First-principles data

## nitratine (NaNO3) in R-3c
DFT-r2SCAN results
bulk modulus: 33 GPa
observed: bulk modulus 25.8 GPa (298 K)

## MnFe2O4 in P3m1
r²SCAN+U+rVV10 results
bulk modulus: 103 GPa
observed: MnFe2O4 (spinel, Fd-3m): bulk modulus 185 GPa